{"compound": "K2NaI3", "space_group": "Immm, #71", "system": "(100) face, 4.8 Å slab", "method": "r2SCAN", "conduction band minimum below the vacuum level [eV]": 1.51}
{"compound": "CsK2Cl3", "space_group": "Immm, #71", "system": "(010) face, 6.6 Å slab", "method": "HSE06", "conduction band minimum below the vacuum level [eV]": 0.93}
{"compound": "MgMn2O8", "system": "rhenium-on-manganese substitution in a sheet, 1-in-6 replacement", "method": "mTASK", "remark": "doubtful", "conduction band minimum below the vacuum level [eV]": 6.39}
{"compound": "2H-cadmium iodide", "system": "sheet, 3 ML", "method": "rev-vdW-DF2", "conduction band minimum below the vacuum level [eV]": 4.19}
{"compound": "rhombohedral perovskite barium cerate", "system": "(11-20) face, 9.4 Å slab", "method": "r2SCAN", "conduction band minimum below the vacuum level [eV]": 2.89}
{"compound": "La2ZnTiO6 (lanthanum zinc titanate)", "space_group": "P21/c, #14", "system": "(010) face, 11.2 Å slab", "method": "HSE06", "conduction band minimum below the vacuum level [eV]": 2.00}
{"compound": "K2PdS2", "space_group": "Cmc21, #36", "system": "(010) face, 17.2 Å slab", "method": "TASK", "conduction band minimum below the vacuum level [eV]": 2.12}
{"compound": "Ca2SF2", "space_group": "P-3m1, #164", "system": "(11-20) face, 9.7 Å slab", "method": "HSE06", "conduction band minimum below the vacuum level [eV]": 1.29}
{"compound": "Cu2CdSiSe3Te", "space_group": "Cm, #8", "system": "(010) face, 8.2 Å slab", "method": "HSE06", "conduction band minimum below the vacuum level [eV]": 3.80}
{"compound": "Sb2SeTe2", "space_group": "P-1, #2", "system": "sheet, 2 ML", "method": "HSE06+D3", "conduction band minimum below the vacuum level [eV]": 4.37}
{"compound": "Ag2SiSe3", "space_group": "Cmc21", "system": "(100) surface, 18.0 Å film", "method": "HISS", "conduction band minimum below the vacuum level [eV]": 3.88}
{"compound": "Mn2GeSe4", "space_group": "I-42m, #121", "system": "(101) face, 10.1 Å slab", "method": "HSE06", "remark": "not the ground state; doubtful: this k-mesh is coarse for a metal", "conduction band minimum below the vacuum level [eV]": 4.33}
{"compound": "PdGaO2", "space_group": "R-3m, #166", "system": "(11-20) face, 5.9 Å slab", "method": "vdW-DF3-opt2", "conduction band minimum below the vacuum level [eV]": 5.11}
{"compound": "MgLa2SnO6", "space_group": "R-3, #148", "system": "(11-20) face, 11.4 Å slab", "method": "MVS", "conduction band minimum below the vacuum level [eV]": 2.60}
{"compound": "Sc2Ga3AlN6", "space_group": "Cmmm, #65", "system": "(010) face, 6.4 Å slab", "method": "r2SCAN", "conduction band minimum below the vacuum level [eV]": 3.46}
{"compound": "K2AgCoH6", "space_group": "P-3m1, #164", "system": "(11-20) face, 8.4 Å slab", "method": "r²SCAN+rVV10", "conduction band minimum below the vacuum level [eV]": 2.30}
{"compound": "Lu2MoO6", "space_group": "I-42m, #121", "system": "(101) face, 3.9 Å slab", "method": "WC", "conduction band minimum below the vacuum level [eV]": 2.95}
{"compound": "Rb2ZrBr6", "system": "(111) film, ~12 Å thick, indexed on the ordered crystal's axes, outermost Rb replaced by Tl", "method": "vdW-DF3-opt1", "conduction band minimum below the vacuum level [eV]": 4.23}
{"compound": "Rb2PdO2", "space_group": "Immm, #71", "system": "(010) face, 12.3 Å slab", "method": "HSE12s", "conduction band minimum below the vacuum level [eV]": 1.53}
{"compound": "SrNiF6", "space_group": "R-3m", "system": "(11-20) surface, 3.6 Å film", "method": "PBEsol+U", "conduction band minimum below the vacuum level [eV]": 6.91}
{"compound": "CdCl2", "space_group": "R-3m", "system": "sheet, 5 layers", "method": "r2SCAN", "conduction band minimum below the vacuum level [eV]": 4.05}
{"compound": "YScCSe", "space_group": "R3m, #160", "system": "(11-20) face, 3.6 Å slab", "method": "r2SCAN", "conduction band minimum below the vacuum level [eV]": 2.23}
{"compound": "KTlS", "space_group": "P21/m, #11", "system": "(100) face, 22.2 Å slab", "method": "PBEsol", "conduction band minimum below the vacuum level [eV]": 1.86}
{"compound": "KLaS2", "space_group": "R-3m", "system": "(11-20) surface, 8.5 Å film", "method": "PBEsol", "conduction band minimum below the vacuum level [eV]": 1.94}